First-principles data

According to HSE06, RuPSe (P21/c) has a computed energy band gap of 2.03 eV.